[r2SCAN with spin–orbit coupling] GeAs4Te7 (P-3m1), negative charge carriers (e⁻) (remark: The undoped crystal's own electrons and holes change the coefficient by 10 μV/K or more up to 10¹⁸ per cm³ at 300 K, up to 10¹⁹ at 600 K and up to 10²⁰ at 900 K, and the second set's often at heavier doping and lower temperature too. Those values, of which some even have their sign reversed, hang on the gap, and on giving electrons and holes the same relaxation time. r2SCAN usually makes a gap too narrow): Seebeck coefficient S at T = 900 K and doping concentration 1e+18 cm⁻³ = -7 uV/K, Seebeck coefficient S at T = 900 K and doping concentration 1e+19 cm⁻³ = -33 uV/K
[hybrid DFT (HSE06)] Cu3Ta7O19 (P63/m), electrons: Seebeck coefficient S at T = 900 K and doping concentration 1e+18 cm⁻³ = -686 uV/K, Seebeck coefficient S at T = 900 K and doping concentration 1e+19 cm⁻³ = -487 uV/K, Seebeck coefficient S at T = 900 K and doping concentration 1e+20 cm⁻³ = -290 uV/K, Seebeck coefficient S at T = 900 K and doping concentration 1e+21 cm⁻³ = -102 uV/K
[r2SCAN with spin–orbit coupling] K2Ag4S3 (C2/m), negative charge carriers (e⁻) (remark: The undoped crystal's own electrons and holes change the coefficient by 10 μV/K or more up to 10¹⁸ per cm³ at 600 K and up to 10¹⁹ at 900 K, and the second set's often at heavier doping and lower temperature too. Those values hang on the gap, and on giving electrons and holes the same relaxation time. r2SCAN usually makes a gap too narrow. HSE06 gives these bands a gap of 0.88 eV): Seebeck coefficient S at T = 900 K and doping concentration 1e+18 cm⁻³ = -16 uV/K
[r2SCAN with spin–orbit coupling] CsYbBr3 (Pm-3m), valence-band holes (remark: The undoped crystal's own electrons and holes change the coefficient by 10 μV/K or more up to 10¹⁸ per cm³ at 300 K, up to 10²⁰ at 600 K and up to 10²¹ at 900 K, and the second set's often at heavier doping and lower temperature too. Those values, of which some even have their sign reversed, hang on the gap, and on giving electrons and holes the same relaxation time. r2SCAN usually makes a gap too narrow. HSE06 gives these bands a gap of 2.36 eV; The holes are so heavy that they may hop rather than move in bands, which the calculation assumes): Seebeck coefficient S at T = 900 K and doping concentration 1e+21 cm⁻³ = 5 uV/K